Compound; Symmetry; System; Theory; Remark; Calculated HOMO-LUMO gap [eV]
Cd2MnS3 (cadmium manganese sulfide); P3m1; In_Cd (site 2 of 2), 25% In substitution; GGA-PBEsol; "not the ground state; doubtful: the moment doesn't fit the electron count, so bands are partly filled on this k-mesh"; 0.000
In5AlN6 (indium aluminum nitride); R3; C_N (site 3 of 4), substitution level 1/12; PBE+D2; doubtful: the moment doesn't fit the electron count, so bands are partly filled on this k-mesh; 0.000